Simulation summary

When the gas-phase ion-pair formation e⁻ + SnMe3 → SnMe2⁺ + CH3⁻ + e⁻ is calculated with B2GP-PLYP-D3(BJ)//ωB97X-D3(BJ) (remark: not checked against measurements), the thermodynamic threshold energy at 0 K is 9.29 eV.
When the gas-phase dissociative electron attachment e⁻ + ZrH2F → ZrHF + H⁻ is calculated with PBE0-D3(BJ)//ωB97X-D3(BJ) (remark: not checked against measurements), the thermodynamic threshold energy at 0 K is 2.43 eV.
When the gas-phase dissociative electron attachment e⁻ + GeFI3 → GeI3⁻ + F is calculated with r2SCAN-D4//ωB97X-D3(BJ) (remark: not checked against measurements), the thermodynamic threshold energy at 0 K is 1.05 eV.
We ran r2SCAN-D4//ωB97X-D3(BJ) on the gas-phase dissociative electron attachment e⁻ + TiCpF → TiCp⁻ + F (remark: not checked against measurements; a ground state's spin is unsure; an electronic state is unsure) and found that its thermodynamic threshold energy at 0 K is 6.40 eV.
When the gas-phase ion-pair dissociation e⁻ + SiF$_2$ClBr → SiF$_2$Br⁺ + Cl⁻ + e⁻ is calculated with B2GP-PLYP-D3(BJ)//ωB97X-D3(BJ) (remark: not checked against measurements), the thermodynamic threshold energy at 0 K is 9.64 eV.
We ran ωB97M-V//ωB97X-D3(BJ) on H⁻ production by DEA to gas-phase AlH$_2$(SiH$_3$) with AlH(SiH$_3$) as the neutral fragment (remark: not checked against measurements) and found that its thermodynamic threshold energy at 0 K is 2.78 eV.
We ran B2GP-PLYP-D3(BJ)//ωB97X-D3(BJ) on the gas-phase dissociative electron attachment e⁻ + TiCl3(SMe) → TiCl3 + SMe⁻ (remark: not checked against measurements) and found that its thermodynamic threshold energy at 0 K is 1.22 eV.
We ran CCSD(T)//ωB97X-D3(BJ) on the gas-phase dissociative ionization e⁻ + 4-ClC6H4NH2 → C6H6N⁺ (SMILES Nc1cc[c]cc1) + Cl + 2 e⁻ (parent molecule: 4-chloroaniline) and found that its thermodynamic threshold energy at 0 K is 11.85 eV.